Q: What does GGA-PBEsol give for CaCdPH (R-3m)?
A: The elastic Debye temperature θ<sub>D</sub> is 379.5 K.

Task: estimate the GGA-PBEsol result for lanthanum lutetium oxide (P2/c, monoclinic).
Answer: lattice parameter a 5.841 angstrom, lattice constant b 7.407 angstrom, lattice parameter c 6.558 angstrom, density ρ 8.475 g/cc, average nearest-neighbor distance ⟨d<sub>NN</sub>⟩ 2.235 angstrom and conventional-cell β 91.73 °

Q: What does LDA (VWN) give for Ni<sub>2</sub>Mo<sub>2</sub>Si<sub>3</sub>Ge (P4mm, tetragonal)?
A: The theoretical electronic band gap is 0.0 eV.

Task: estimate the HSE result for MgAgPt3Si (R3m).
Answer: mean atomic volume 16 Å³/atom

Task: estimate the GGA-PBEsol result for ZrTiMoN<sub>3</sub> (I4mm, tetragonal).
Answer: mean density of states in a window of roughly ±0.2 eV centred on E<sub>F</sub> 0.491 states/eV per atom

Task: estimate the HSE result for AgHS (Pmc21).
Answer: theoretical electronic band gap 2.2 eV

Q: What does HSE give for PdFeCl<sub>4</sub> (I-4, tetragonal) (90° spin spiral)?
A: The largest atomic spin magnetic moment is 3.562 Bohr magnetons and the relative energy ΔE (FM start = 0) is -2.257 meV per Fe atom.

Q: What does r2SCAN+D3(BJ) give for NbSn<sub>4</sub>S<sub>6</sub>Se<sub>4</sub> (P3m1, trigonal) (+1.2% shear deformation between [11-20] and [1-100])?
A: The average nearest-neighbor distance ⟨d<sub>NN</sub>⟩ is 2.590 angstrom, the shortest bond length from Nb to its first coordination sphere is 2.523 angstrom and the largest Nb–ligand distance in the first coordination shell is 2.657 angstrom.

Task: estimate the PBEsol+SOC result for V2ZrS4Te2 (P-3m1).
Answer: magnetization M 0.3 μB per atom

Q: What does AM05 give for ZnCrO2 (Cmmm) (remark: doubtful: it includes the strain energy of another functional's geometry)?
A: The ΔH<sub>f</sub> is -1.2 eV/atom.

Task: estimate the MACE-MPA-0 (machine-learned potential) result for Cs2CuIrI6 (Fm-3m).
Answer: ΔH<sub>f</sub> -0.7 eV/atom

Task: estimate the HSE result for LaYO<sub>2</sub>Te (I4mm, tetragonal) (-1.6% isotropic strain within the (001) plane).
Answer: (001) out-of-plane strain 1.058 %